{"formula": "ordered Sn0.25Ge0.75", "sg": "P3m1", "case": "neutral antisite Sn on the Ge sublattice (site 5 of 6), Sn-rich limit, 32-atom supercell", "xc": "PBEsol", "formation energy [eV]": 0.17}
{"formula": "ordered In0.2Ga0.8As", "sg": "I-4m2", "case": "neutral missing As atom (site 3 of 3), supercell size: 30 atoms, reference: pure elements", "xc": "PET-OMAD-S (machine-learned potential)", "formation energy [eV]": 2.79}
{"formula": "NiCo3Ru2", "sg": "Pm", "case": "neutral B interstitial defect, supercell size: 36 atoms, reference: pure elements", "xc": "r2SCAN+rVV10", "remark": "doubtful: it includes the strain energy of another functional's geometry", "formation energy [eV]": 0.55}
{"formula": "PdPt2Ti2", "sg": "P4/mbm", "case": "neutral H interstitial defect, supercell size: 30 atoms, reference: pure elements", "xc": "rMS-RPBEl", "remark": "doubtful: it includes the strain energy of another functional's geometry", "formation energy [eV]": 0.26}
{"formula": "Sn3Ge4", "sg": "Cm", "case": "neutral missing Ge atom (site 3 of 8), Ge-rich limit, 42-atom supercell", "xc": "r2SCAN+D3(BJ)+SOC", "remark": "doubtful: it includes the strain energy of another functional's geometry", "formation energy [eV]": 1.96}
{"formula": "Hg3Cd5Se6Te2", "sg": "P1", "case": "neutral missing Hg atom (next to 4 Se), supercell size: 32 atoms, reference: pure elements", "xc": "PBEsol", "formation energy [eV]": 2.07}
{"formula": "SnGa2La5", "sg": "I4/mcm", "case": "neutral missing La atom (6-fold site), supercell size: 32 atoms, reference: pure elements", "xc": "MACE-MPA-0 (machine-learned potential)", "formation energy [eV]": 1.69}
{"formula": "Mn5Fe7Pd2Ni2", "sg": "Pm", "case": "neutral Ni vacancy (next to 8 Fe and 4 Mn), 32-atom cell, from the pure elements", "xc": "PBEsol", "remark": "doubtful", "formation energy [eV]": 3.23}
{"formula": "CdSrCs2Cl6", "sg": "Fm-3m", "case": "neutral missing Cs atom, supercell size: 30 atoms, reference: pure elements", "xc": "r2SCAN+D4", "formation energy [eV]": 6.23}
{"formula": "GeSi2", "sg": "I41/amd", "case": "neutral antisite Si on the Ge sublattice, Ge-rich limit, 30-atom supercell", "xc": "PBEsol", "formation energy [eV]": -0.04}
{"formula": "ZnCd3S2Te2", "sg": "P3m1", "case": "neutral missing Zn atom, supercell size: 32 atoms, reference: pure elements", "xc": "LDA", "remark": "doubtful: it includes the strain energy of another functional's geometry", "formation energy [eV]": 2.65}
{"formula": "CuCo8Hf3", "sg": "R3m", "case": "neutral missing Co atom (site 2 of 4), supercell size: 36 atoms, reference: pure elements", "xc": "PBEsol", "formation energy [eV]": 2.03}